Simulation summary

anatase TiO2 in I41/amd, Al on Ti's site next to a vacancy of O, charge +1, atom: Ti with 5 O at 1.84 to 1.94 Å, 2.1 Å from the defect by HSE06 ΔSCF on r2SCAN geometries (remark: such values missed their lab check, which had only other elements; HSE06 may give another structure) -> Ti 2p binding energy shift with respect to the pristine bulk -0.32 eV
metal-insulator-metal stack (amorphous HfO2, TiN(001) electrodes, O excess of 5.2 atoms/nm²), Ti atom (bonded to 5 N at 1.93 to 2.12 Å; 2.4 Å from the defect's centre; 0.3 Å into the electrode from the electrode's outer plane) at an O vacancy (2.1 Å into the amorphous HfO2 from the electrode's outer plane) in a stack by LAK ΔSCF on r2SCAN geometries (remark: atoms' shifts narrowly missed their lab check; one small model of the interface; the stack has a lower, rebuilt form) -> Ti 2p core-level shift (CLS) referenced to the same atom in the defect-free cell -0.57 eV